{"compound": "BeCdSn2As4", "space_group": "No. 121", "method": "r²SCAN+rVV10", "lattice contribution to the thermal conductivity at 300 K, maximized over direction (Boltzmann equation, r2SCAN functional) [W/(m·K)]": 14.93}
{"compound": "CuNi3O4", "space_group": "No. 65", "method": "r²SCAN+U", "remark": "the magnetic order is undecided", "highest magnetic moment on any atom [μB]": 1.66, "magnetisation μ_0M [T]": 0.00, "FM stabilisation energy against the most favourable competing order [meV per magnetic atom]": -113}
{"compound": "As4S4", "space_group": "C2/c", "system": "temperature: 600, bands: hse06, doping: 21", "method": "Boltzmann transport at a constant relaxation time (r²SCAN's bands fitted to HSE06's, with spin-orbit coupling)", "p-type Seebeck coefficient S (CRTA, p = 10²¹ cm⁻³, T = 600 K) [μV K⁻¹]": 106, "conductivity mass for p-type doping of 10²¹ cm⁻³ at 600 K [mₑ]": 1.71, "p-type Fermi surface complexity factor N_v*K* (10²¹ cm⁻³, 600 K)": 1.2, "(S²σ)_max for hole doping (CRTA, τ = 10 fs, T = 600 K) [μW/(cm K²)]": 19.7, "(S²σ)_max for hole doping along the highest-PF axis (CRTA, τ = 10 fs, T = 600 K) [μW/(cm K²)]": 47.1, "peak σS² along the most favourable axis relative to σS² along the least favourable axis at equal p-type doping (600 K)": 7.3}
{"compound": "Cu2In2Te3I2", "space_group": "C2", "method": "r²SCAN+rVV10", "atomic volume [Å^3/atom]": 32}
{"compound": "Rb6BaBi7O21", "space_group": "No. 148", "method": "r2SCAN", "current spin polarization P (majority minus minority) [%]": 0.00, "smallest principal plasma frequency [eV]": 1.79, "max. eigenvalue of the ω_p tensor [eV]": 2.12, "ρλ product [10⁻¹⁶ Ω m²]": 79.7, "ρλ along the best axis [10⁻¹⁶ Ω m²]": 69.5, "ρλ along the worst axis [10⁻¹⁶ Ω m²]": 86.0}
{"compound": "ErInO3", "space_group": "No. 185", "method": "r2SCAN", "theoretical density [g/cm3]": 8.01, "signed distance to the hull of all other phases (positive above) [meV/atom]": 15}
{"compound": "Hg3Be4Te7", "space_group": "C2", "method": "r2SCAN", "theoretical density [g/cm3]": 6.65, "signed distance to the hull of all other phases (positive above) [meV/atom]": 26, "cohesive energy of the solid [eV per atom]": 2.65}
{"compound": "Au3Sn2Sb", "space_group": "No. 194", "method": "r²SCAN+rVV10", "E_form [eV per atom]": -0.1}